## In$_4$GaAs$_3$Bi$_2$ [Imm2]
MACE-MPA-0 (machine-learned potential) results
cell volume per atom: 25.9 Å^3/atom